First-principles data

revTPSS run on MgB2C2 (space group Pnnm, No. 58) finished: enthalpy of formation = -0.21 eV atom⁻¹
LAK run on CaGa2Te4 (space group P-42m) (remark: doubtful: it includes the strain energy of another functional's geometry) finished: enthalpy of formation = -0.68 eV atom⁻¹
SG4 run on Rh2SnCu9 (space group Immm, No. 71) finished: enthalpy of formation = 0.01 eV atom⁻¹
r2SCAN+D4 run on Hg4Cd2SeS5 (space group Cm, No. 8) finished: enthalpy of formation = -0.44 eV atom⁻¹
DFT (r2SCAN) run on Al3P2As (space group Pmn21) finished: enthalpy of formation = -0.70 eV atom⁻¹
PET-MAD-S 1.6 (machine-learned potential) run on AlLa3 (space group Pm-3m, No. 221) finished: enthalpy of formation = -0.22 eV atom⁻¹
vdW-DF-cx run on CuAgLa2Si2 (space group P-6m2, No. 187) finished: enthalpy of formation = -0.56 eV atom⁻¹
PET-OMAD-S+D3(BJ) (machine-learned potential) run on GaInTe2S (space group Cm, No. 8) finished: enthalpy of formation = -0.34 eV atom⁻¹
DFT-PBEsol run on Al2GaBAs4 (space group Pm, No. 6) finished: enthalpy of formation = -0.20 eV atom⁻¹
DFT-PBEsol run on ordered Zr0.25Ti0.75S2 (space group P1, No. 1) finished: enthalpy of formation = -1.33 eV atom⁻¹
DFT-PBEsol run on Ca3NF3 (space group P2_1/m, No. 11) finished: enthalpy of formation = -2.88 eV atom⁻¹
optB88-vdW run on Zn2LiNaCs2Se4 (space group C222, No. 21) finished: enthalpy of formation = -1.10 eV atom⁻¹
DFT (r2SCAN) run on Hf2ZrRh (space group P4/mmm) finished: enthalpy of formation = -0.46 eV atom⁻¹
DFT (r2SCAN) run on ZnSc2SnN4 (space group I-4) finished: enthalpy of formation = -0.95 eV atom⁻¹
DFT-PBEsol run on LaGa2Al2 (space group I4/mmm) finished: enthalpy of formation = -0.52 eV atom⁻¹
DFT-PBEsol run on La2CuSbS5 (space group Ima2) finished: enthalpy of formation = -1.41 eV atom⁻¹